First-principles data

rVV10 run on SnZrNb2S8 [P3m1], substitutional aluminum impurity at the tin site (Al_{Sn}), substituted fraction x = 1/4 finished: substitution energy = -1.28 eV
DFT-r2SCAN run on ordered Mg0.75Hg0.25S [Cmmm], neutral sulfur antisite on the mercury site (S_{Hg}), supercell size: 32 atoms finished: average outward movement of the atoms coordinating the defect site = 0.024 Å, maximum change in position of a host atom = 0.509 Å
HISS run on SrPt2In2 [P-1], substitutional gallium impurity at the indium site (Ga_{In}) (4-fold site), substituted fraction x = 1/12 finished: average DOS within approximately ±0.4 eV of the Fermi level = 0.379 states/eV per atom
DFT-PBEsol run on PdSe [P42/m], Ca substituting for Pd (site 2 of 3), 1 in 16 finished: substitution energy = -2.42 eV
DFT-PBEsol run on TiCo, (001) film, about 8 Å thick finished: average DOS within approximately ±0.2 eV of the Fermi level = 0.897 states/eV per atom
PBEsol+D3 run on In4GaAs5 [I-4], (100) surface, 4.7 Å film finished: work function φ = 4.34 eV
DFT-HSE06 run on YAgSTe [C2/m] finished: theoretical E_gap = 2.23 eV
HISS run on (11-20) MgPbSSe surface [P-6m2], 4.0-Å-thick slab finished: electron affinity χ = 3.08 eV
vdW-DF2 run on MgCdIn4O8 [R3m], neutral Mg interstitial, 28-atom cell, from the pure elements (remark: doubtful: it includes the strain energy of another functional's geometry) finished: energy of formation = 0.63 eV
BEEF-vdW run on Ti6O [Cmmm] finished: average DOS within approximately ±0.2 eV of the Fermi level = 0.805 states/eV per atom
DFT-PBEsol run on (101) Y5Sn3 surface [I4/mcm], 13.5-Å-thick slab finished: average DOS within approximately ±0.2 eV of the Fermi level = 1.175 states/eV per atom
r2SCAN+SOC run on (11-20) Ta4ZnGaC2 surface [P-6m2], 6.2-Å-thick slab finished: work function φ = 3.75 eV
MACE-MPA-0 (machine-learned potential) run on MgZn5S4Se2 [P3m1], neutral zinc vacancy defect (Vac_{Zn}) (site 5 of 5), 36-atom cell, chemical potentials of the pure elements finished: energy of formation = 3.59 eV
DFT-HSE06 run on In7NP6 [Cm] finished: theoretical energy gap between occupied and unoccupied states = 0.176 eV
DFT-PBEsol run on Al2MoW4 [R-3m] finished: average DOS within approximately ±0.4 eV of the Fermi level = 0.731 states/eV per atom, formation energy referenced to the R-3m phases of Al2W5 and Al2Mo5 = -25.60 meV atom⁻¹
DFT-PBEsol run on (001) Ti4MoC4 surface [I4/m], 8.6-Å-thick slab finished: average DOS within approximately ±0.2 eV of the Fermi level = 0.309 states/eV per atom
DFT-PBEsol run on (100) CaAu4Cd2 surface [I4/mmm], 3.5-Å-thick slab (remark: doubtful) finished: average DOS within approximately ±0.2 eV of the Fermi level = 0.501 states/eV per atom
r2SCAN+rVV10 run on Co2AgAl [P3m1], (11-20) surface, 8.1 Å film finished: net magnetization = 0.93 μB/atom
HISS+SOC run on Ta2CoAl3 [R-3m], neutral tantalum vacancy defect (Vac_{Ta}), supercell size: 24 atoms (remark: doubtful: the run may have ended in a false, metastable or unconverged electronic or spin state) finished: average DOS within approximately ±0.4 eV of the Fermi level = 0.314 states/eV per atom
DFT (LDA) run on K2Pt [Fm-3m] finished: theoretical largest E_g near the Fermi energy = 1.317 eV, theoretical energy gap between occupied and unoccupied states = 1.317 eV
SevenNet-l3i5 (machine-learned potential) run on Sc4CS3 [I4/mmm] finished: incompressibility = 103 GPa
v2-sregTM run on (11-20) YPtP surface [P-6m2], 12.2-Å-thick slab finished: average DOS within approximately ±0.2 eV of the Fermi level = 0.361 states/eV per atom
HSE06+D3 run on MgTe [R-3m], 2D slab, layer count 2 finished: electron affinity χ = 2.92 eV
WC run on Ba2GaSi3 [Fmmm], neutral gallium vacancy defect (Vac_{Ga}), supercell size: 24 atoms finished: average DOS within approximately ±0.4 eV of the Fermi level = 0.467 states/eV per atom
PET-OMAD-S (machine-learned potential) run on BaPb3 [R-3m] finished: formation energy = -0.41 eV/atom [measured: formation enthalpy -42 kcal/mol (298 K)]
HISS run on (100) RhPdAs surface [P4/nmm], 7.7-Å-thick slab finished: theoretical E_gap = 0.00 eV
DFT-HSE06 run on RuFe2Al3 [P4/mmm], (110) surface, 4.1 Å film finished: net magnetization = 0.89 μB/atom
DFT (LDA) run on Ti3Cu2O [P4132], neutral titanium vacancy defect (Vac_{Ti}), 24-atom cell, chemical potentials of the pure elements (remark: doubtful: it includes the strain energy of another functional's geometry) finished: energy of formation = 2.26 eV
r2SCAN+D3(BJ)-ATM run on LaCu2Bi2S2O4 [I4/mmm] finished: average DOS within approximately ±0.4 eV of the Fermi level = 0.357 states/eV per atom
DFT-PBEsol run on (100) SrTcO3 surface [C2/m], 18.2-Å-thick slab finished: theoretical direct band gap = 0.249 eV
DFT-HSE06 run on WMoS2Se2 [Pmn21], substitutional vanadium impurity at the tungsten site, substituted fraction x = 1/4 (remark: doubtful: it includes the strain energy of another functional's geometry) finished: substitution energy = -0.12 eV
DFT-PBEsol run on LaPdPt3Al3 [P2/m] finished: reflectance at 589 nm = 60.03 %, refractive index at 589 nm = 1.961, extinction coefficient at 589 nm = 3.295, refractive index at 193 nm = 1.713, extinction coefficient at 193 nm = 1.694